Computed values

Cu4AuZn (P21/m, No. 11) was studied in DFT (r2SCAN), where its interband contribution to ε2 at 0.5 eV equals 58, its interband contribution to ε2 at 0.75 eV equals 21, its interband contribution to ε2 at 1 eV equals 15, its interband contribution to ε2 at 1.25 eV equals 19, its interband contribution to ε2 at 1.5 eV equals 19 and its interband contribution to ε2 at 2 eV equals 8.5.

Within DFT (r2SCAN), LaCo2Zn5 (Immm) is found to have an interband contribution to ε2 at 3 eV of 10 and an interband contribution to ε2 at 5 eV of 7.0.